With GGA-PBEsol, we obtain for y-Y2Si2O7 (-2% biaxial strain in the (001) plane) (remark: doubtful) a hole effective mass (harmonic mean over directions) of 4.226 m0.
With PBEsol+D3, we obtain for rhombohedral Ag3TeS3F in R3m, #160 a hole effective mass (harmonic mean over directions) of 0.569 m0.